First-principles data

Crystal  Space group  System  Method  Result
Zr₄Al₂CN  P-3m1, No. 164  neutral vacancy on the nitrogen sublattice, 32-atom simulation cell  rev-vdW-DF2  density of states within about 0.4 eV of the Fermi level 0.505 states/eV per atom
ordered Sn₀.₅Si₀.₂₅Ge₀.₂₅O₂  Immm, No. 71  -  HSEsol  computed band gap 2.90 eV
Si  -  (001) thin film, thickness ≈ 10 Å  LDA  work function 4.55 eV
(110)-oriented MnCoPd₂ surface  Pmmm, No. 47  4.4 Å slab  PBE  work function 4.71 eV